Simulation summary

[DFT-r2SCAN] SrAgSbS3 in P21/m: formation energy = -0.91 eV per atom
[DFT-r2SCAN] Ba2AuScO6 in Fm-3m: formation energy = -2.31 eV per atom
[DFT-r2SCAN] VFeRuSi in F-43m: formation energy = -0.47 eV per atom
[r²SCAN+rVV10] Na2Tl2Se3 in C2/m: formation energy = -0.70 eV per atom
[DFT-r2SCAN] LaZn2Ge2 in I4/mmm: formation energy = -0.48 eV per atom
[r²SCAN+U] Li5CrF8 in Cmmm: formation energy = -3.12 eV per atom
[r²SCAN+U] YbCu2Mo3O12 in P21/m: formation energy = -1.96 eV per atom
[DFT-r2SCAN] Na2SrIrO4 in I-4m2: formation energy = -1.77 eV per atom
[DFT-r2SCAN] ScMg2Ru in P4mm: formation energy = -0.22 eV per atom
[DFT-r2SCAN] CaAl11 in I41/amd: formation energy = -0.04 eV per atom
[DFT-r2SCAN] Ca2Pd2Au5In in P4/mbm: formation energy = -0.58 eV per atom
[DFT-r2SCAN] RbTl3F6 in P21/c: formation energy = -2.20 eV per atom